Calculated properties

- Pnma ZrGe(001) on P63mc BeO(10-10): r²SCAN+rVV10 shortest distance across 2.47 Å, interface dipole 0.62 eV
- tetragonal InGaSb2 (001) [zincblende (100)] covered by zinc-blende AgI (100), coincidence cell 4: r²SCAN+rVV10 with dielectric-dependent hybrid r²SCAN band edges (remark: not checked against measurements) valence offset (film less substrate) -1.26 eV, conduction offset (film less substrate) 1.65 eV
- TaC deposited on AlN (000-1): DFT (r2SCAN) interface energy 1.60 J/m²
- Ir (001) in contact with SnO2 (101) (rutile structure): r²SCAN+rVV10 (remark: this method failed a lab check: a work of adhesion's change between two substrates) work of separation 2.90 J/m², work of adhesion (at most twice the metal's surface energy) 2.90 J/m², contact angle 101 degrees
- cubic LaAlO3 (110) on top of body-centered cubic Ta (110): r²SCAN+rVV10 (remark: this method missed its lab check) static permittivity of the film along the normal 29.6
- amorphous Y2O3 in contact with ML MoSe2: DFT (r2SCAN) (remark: a learned potential made the glass; this method failed its lab check) insulator density 4.997 g/cm³, insulator's optical permittivity 3.810
- Li deposited on Ga2AsP (110): r²SCAN with HSE06 band edges (remark: this method failed a lab check: a barrier's change between two contacts on one III–V crystal; this method failed a lab check: a barrier's change between two nitrides or other such compounds on Si or Ge) electron barrier 0.26 eV, hole barrier 1.55 eV
- Im-3m Mo(110) on P63mc KSnAs(10-10): r²SCAN+rVV10 shortest distance across 2.48 Å, interface dipole 1.75 eV
- In (101) in contact with Si2N2O (010) (sinoite structure): r²SCAN+rVV10 (remark: this method failed its lab check) work of separation 1.04 J/m², work of adhesion (at most twice the metal's surface energy) 1.03 J/m², contact angle 0 degrees
- junction between PbHfO3 and SrSnO3 (substrate: LaScO3(001)): a dielectric-dependent hybrid + spin-orbit coupling (remark: this method failed a lab check: barrier for electrons) electron barrier from the first layer into the second -0.648 eV
- rhombohedral NaTlO2 (10-14) on top of rhombohedral LiCoO2 (0001): r²SCAN+rVV10 work of separation 1.18 J/m², shortest distance across 1.85 Å, interface dipole 1.66 eV
- Cl_i at the Al(001)/Ge(001) interface, sheet concentration of 1.55×10¹⁴ atoms/cm²: hybrid DFT (HSE06) (remark: another sort of site lies lower; a lone dopant may differ; an idealized interface; the same calculation in r2SCAN failed its lab check) energy relative to the main interface site (as an interstitial, in the interior of Ge) 2.26 eV, energy relative to the main interface site (as an interstitial, in the interface) 0.00 eV, energy relative to the main interface site (as an interstitial, in the interior of Al) 2.67 eV
- cubic Sc2O3 (100) with a tetragonal Mo2N (001) overlayer: r²SCAN+rVV10 with HSE06 band edges (remark: this method failed a lab check: a barrier's change between two metals on one substrate) electron barrier 1.63 eV, hole barrier 4.06 eV
- R-3m RbTbSe2(10-14) on P21/c ZrO2(110): r²SCAN+rVV10 with HSE06 band edges (remark: 4f levels left out) valence offset (film less substrate) 2.14 eV, conduction offset (film less substrate) -0.52 eV
- cubic KMgF3 (100) on top of tetragonal AlInP2 (001) [zincblende (100)]: r²SCAN+rVV10 work of separation 0.71 J/m², shortest distance across 2.24 Å, interface dipole -0.02 eV
- Fm-3m Ca(110) on R-3c LaAlO3(10-14): r²SCAN+rVV10 shortest distance across 2.35 Å, interface dipole -0.10 eV
- Pnma Co2Si(001) on Fm-3m Pd(111): r²SCAN+rVV10 work of separation 4.23 J/m², shortest distance across 2.36 Å, contact potential -0.53 eV
- trigonal SnSe2 (0001) with a tetragonal Ta2Si (112) overlayer: r²SCAN+rVV10 with HSE06 band edges (remark: this method failed a lab check: a barrier's change between two metals on one substrate) electron barrier 0.14 eV, hole barrier 1.13 eV
- tetragonal Ga2AsP (100) [zincblende (110)] covered by cubic CuBr (110): hybrid DFT (HSE06) (remark: not checked against measurements) valence offset (film less substrate) -0.31 eV, conduction offset (film less substrate) 0.10 eV
- tetragonal HgCdTe2 (100) [zincblende (110)] covered by orthorhombic SrHfO3 (001): r²SCAN+rVV10 with HSE06 band edges valence offset (film less substrate) -2.87 eV, conduction offset (film less substrate) 2.44 eV
- monoclinic As2Te3 (100) on top of α-SeO2 (100): r²SCAN+rVV10 work of separation 0.18 J/m², shortest distance across 3.09 Å, interface dipole -0.20 eV
- tetragonal BaTiO3 (100) with an orthorhombic PtSi (100) overlayer: r²SCAN+rVV10 with HSE06 band edges (remark: this method failed a lab check: a barrier's change between two metals on one substrate) electron barrier 0.13 eV, hole barrier 3.15 eV
- face-centered cubic Pb (100) on top of scheelite HfGeO4 (001): r²SCAN+rVV10 shortest distance across 2.98 Å, interface dipole 0.08 eV
- TiAl(101) on HfO2(001) (tetragonal zirconia structure): r²SCAN+rVV10 (remark: this method failed a lab check: a work of adhesion's change between two substrates) work of separation 1.87 J/m², work of adhesion (at most twice the metal's surface energy) 1.87 J/m², contact angle 95 degrees